First-principles data

Crystal, Symmetry, System, Method, Remark, "Charge transition level ε(+2/+1) at the dislocation core, relative to the bulk VBM [eV]", "Charge transition level ε(+1/0) at the dislocation core, relative to the bulk VBM [eV]"
carborundum, "P63mc, hexagonal", "C_Si at the Si core of the basal-plane 90° Shockley partial dislocation, 4H polytype, Burgers vector 1/3⟨1-100⟩, line along ⟨11-20⟩, glide plane (0001), core structure: glide set, with the single-period reconstruction, one defect per 12.3 Å of line", r²SCAN, not checked against measurements, 0.71, 1.21